PBE run on SnGeSSe3, isolated sheet (remark: doubtful: it includes the strain energy of another functional's geometry) finished: mixing enthalpy ΔH_mix with respect to Sn2SSe3 and Ge2SSe3 in the same 2D structure = 13.10 meV per atom